Simulation summary

With r²SCAN with HSE06 band edges, we obtain for Znᵢ in dysprosium sesquioxide (space group Ia3̄, no. 206) (best-case growth conditions for incorporation, μ_Zn = 0 eV with the elemental standard state as zero) (remark: a lower state may be missing; the guest's 4f shell is frozen; not checked against measurements) a formation energy (charge +2, Fermi level at VBM) of -3.76 eV, a formation energy (charge +1, Fermi level at VBM) of 0.69 eV, a formation energy (charge 0, Fermi level at VBM) of 4.60 eV, a formation energy (charge -1, Fermi level at VBM) of 9.42 eV, a formation energy (charge -2, Fermi level at VBM) of 14.68 eV and a defect formation energy at mid-gap of 1.69 eV.
With PBEsol + dilute-defect thermodynamics, we obtain for V_Si in platinum monosilicide (space group Pnma, no. 62) (remark: not checked against measurements; the crystal distorts easily, so it may depend on the cell) a low-T effective defect formation energy, E_f^eff, for the on-stoichiometry crystal of 0.48 eV.
With HSE06 on r²SCAN geometries, we obtain for a Zn atom (bonded to 4 O; to 5 O without the defect; 3.36 Å from the defect) at an O vacancy (charge 0; the missing O was bonded to 1 In and 2 Ga; nearest metals In at 1.6 Å, Ga at 1.7 Å, Ga at 2.9 Å, In at 3.1 Å and Zn at 3.4 Å) in amorphous phase of In-Ga-Zn-O with 1:2:1 cation stoichiometry (remark: such values missed their lab check; a learned potential made the glass; includes a lasting rearrangement of the glass; the sign means little, as η is near 1) a C_Q (e²qQ/h) of ⁶⁷Zn of 35.5 MHz.
Calculations on the gas-phase reaction Mo(NtBu)2(NMe2)2 → Mo(NtBu)2(NMe2) + NMe2 with a collision-limit estimate on ωB97M(2)//PBE0-D3(BJ) (remark: not checked against measurements) yield a common logarithm of an upper bound on the high-pressure-limit rate constant in s⁻¹ at 200 °C of -14.8, a common logarithm of an upper bound on the high-pressure-limit rate constant in s⁻¹ at 300 °C of -8.6 and a common logarithm of an upper bound on the high-pressure-limit rate constant in s⁻¹ at 400 °C of -4.3.